## HfPdAg (I4mm, #107), +1% uniaxial strain along [110], other dimensions held
r2SCAN results
D(E) averaged from about 0.2 eV below to about 0.2 eV above E$_F$: 0.342 states/eV per atom
average electron speed at the Fermi level: 5.684 10⁵ m/s
strain-induced change in total energy: 1.436 meV/atom
longitudinal stress in uniaxial tension (+) or compression (−): 2.724 GPa

## La$_2$Pd$_2$Ag (Cmmm, #65), -2% biaxial strain in the (001) plane
vdW-DF-cx results
D(E) averaged from about 0.2 eV below to about 0.2 eV above E$_F$: 0.697 states/eV per atom

## Co$_2$Ge$_3$ (C2/c, #15)
mBEEF results
D(E) averaged from about 0.2 eV below to about 0.2 eV above E$_F$: 0.402 states/eV per atom

## V$_3$Ni (Pm$\bar{3}$n, #223)
PBEsol results
D(E) averaged from about 0.2 eV below to about 0.2 eV above E$_F$: 1.474 states/eV per atom